Calculations on Fe2Se in No. 63 with r2SCAN with spin–orbit coupling yield a μ_orb of Se (spins ∥ c) of -0.001 μ_B.
Calculations on K2CaMnBr6 in No. 148 with r2SCAN with spin–orbit coupling yield a μ_orb of Mn (spins ∥ c) of 0.012 μ_B and a manganese orbital moment m_orb for S ∥ a of 0.012 μ_B.
Calculations on V4CoIr5 in No. 123 with r2SCAN with spin–orbit coupling yield a μ_orb of Co (spins ∥ c) of 0.070 μ_B.
Calculations on MnRh4AuGa2 in P4/mmm with r2SCAN with spin–orbit coupling yield a μ_orb of Mn (spins ∥ c) of 0.024 μ_B, a μ_orb of Rh (spins ∥ c) of 0.007 μ_B, a manganese orbital moment m_orb for S ∥ a of 0.023 μ_B and a rhodium orbital moment m_orb for S ∥ a of 0.014 μ_B.
With r2SCAN with spin–orbit coupling, we obtain for CaMnInCl5 in C2/c a mL(Mn) with the spin axis along [1 0 −0.15] of 0.005 μ_B and a Mn orbital magnetic moment (spin quantization axis along b) of 0.005 μ_B.
Calculations on NiIr3 in No. 12 with r2SCAN with spin–orbit coupling yield a Ni orbital magnetic moment (spin quantization axis along b) of 0.007 μ_B and a mL(Ni) with the spin axis along [0.13 0 1] of 0.021 μ_B.
With r2SCAN with spin–orbit coupling, we obtain for NaGdO2 in No. 141 a μ_orb of Gd (spins ∥ c) of 0.016 μ_B and a gadolinium orbital moment m_orb for S ∥ a of 0.017 μ_B.
Calculations on Mn2Co2RhIrAl2 in P-4m2 with r2SCAN with spin–orbit coupling yield an Ir orbital magnetic moment (spin quantization axis along [110]) of -0.074 μ_B.